DFT results

r2SCAN+rVV10 gives the reaction N-H* + Zr(OMe)4 → N-Zr(OMe)3* + MeOH (first ligand exchange) on (0001) surface of β-Si3N4 covered with NH2 (6.0 nm⁻²) and NH (6.0 nm⁻²) (cell area 1.50 nm²) (remark: charges from the smooth valence density) a net Bader charge of the reacting H at the TS of 0.57 e, a net Bader charge of the reacting Zr at the TS of 2.59 e and a net Bader charge of the reacting O at the TS of -1.24 e.